First-principles data

| compound | case | functional | remark | ionisation energy [eV] |
|---|---|---|---|---|
| BiSbSe3 | sheet | PBEsol | - | 5.62 |
| In3GaTe2Se2 | two-dimensional structure, uniaxial ΔL/L_0 = +2% along the in-plane direction orthogonal to a shortest lattice vector | PBEsol | doubtful | 5.61 |
| Al5Ga3Te4Se4 | two-dimensional structure, -1.6% equibiaxial in-plane strain | HSE06@PBE | doubtful | 5.21 |
| HfZrSnSe6 | two-dimensional structure | LDA | - | 5.93 |